Computed values

the aqueous conversion of [NbOF3(H2O)2] (distorted octahedral, singlet) to [NbOF3(H2O)3] (pentagonal bipyramidal, singlet) (any H2O consumed or released counted as liquid water) was studied in r2SCAN-D4/SMD//B3LYP-D4 with no outer waters (remark: not checked against measurements), where its standard-state Gibbs free energy change (25 °C) equals 22.3 kJ/mol.
Al(C$_{2}$H$_{5}$)$_{2}$Cl on Al/Rh-terminated RhAl(110) was studied in optB88-vdW//rev-vdW-DF2 (remark: the same calculation in rev-vdW-DF2 missed its lab check on binding energies), where its harmonic free energy of adsorption at 10 Pa and 200 °C equals -0.31 eV, its harmonic free energy of adsorption at 10 Pa and 300 °C equals -0.02 eV and its harmonic free energy of adsorption at 10 Pa and 400 °C equals 0.27 eV.
the cleavage of the Si–N bond of the silicon nitride cluster model Si(NH$_{2}$)F$_{2}$-N(SiH$_{3}$)$_{2}$ by H$_{3}$PO$_{4}$ in aqueous solution (3 additional explicit H₂O, etchant at 1 mol L⁻¹, associative reaction path) was studied in PBE0-D3(BJ)/SMD//B3LYP-D4 (remark: this method missed its lab check), where its free energy of the H-transfer transition state TS4 relative to the isolated reactants at 25 °C equals -18.4 kJ/mol, its ΔG(separated reactants → adduct Int4) at 25 °C equals -24.5 kJ/mol, its Gibbs energy of the hydrogen-transfer transition state TS5 referenced to infinitely separated reactants at 25 °C equals -18.6 kJ/mol, its relative free energy ΔG of the adduct IM5 at 25 °C (separated reactants taken as zero) equals -30.8 kJ/mol, its free-energy change at 25 °C on going from the separated reactants to the sixth transition state (cleavage of the Si-N bond) equals -11.9 kJ/mol and its ΔG$_{PC}$ relative to isolated reactants (T = 25 °C) equals -49.1 kJ/mol.
Within transition-state theory on optB88-vdW//r2SCAN+rVV10, the reaction Ru(tmm)(CO)3 → Ru(tmm)(CO)2* + CO (Ru(tmm)(CO)3 = tricarbonyl(trimethylenemethane)ruthenium) at a full inhibitor layer of acetic acid (bound by AcOH + OH* → C2H3O2* + H2O; 3.4 per nm²) on amorphous WO3 with 4.1 OH per nm² (a model of tungsten's native oxide) (1.46 nm² cell, gas at 10 Pa) (remark: not checked against measurements; from a constrained structure, not a true saddle; one patch of a glass that a learned potential made; with estimated vibrations) is found to have an Arrhenius activation energy at 250 °C, relative to the adsorbed state of 1.48 eV, a log10 of the first-order rate constant for reaction of the adsorbed species, in s⁻¹, at 250 °C of -1.2, a lg(k$_{rev}$/s⁻¹), T = 250 °C of 9.1 and a log10 of the reaction probability per impingement at T = 250 °C of -11.6.